Computed values

lithium hexafluorotitanate (Li2TiF6) (space group P-31m, no. 162)
functional: DFT (PBEsol)
remark: doubtful
hole conductivity effective mass (directional harmonic mean): 2.133 m0

half-Heusler TaIrGe
functional: DFT-LDA
hole conductivity effective mass (directional harmonic mean): 0.621 m0